O vacancy near the amorphous-Al2O3/bixbyite-In2O3(001) interface, at a depth of 1.1 Å in amorphous Al2O3 from interface 2, with 3 Al and 1 In nearest neighbors | TASK (remark: one site in one model; shallow levels aren't counted; a nearby site is lower; a lower state of another sort isn't counted; a lower structure may be missing) | energetically favored defect charge across the full bandgap of bixbyite In2O3: 2 e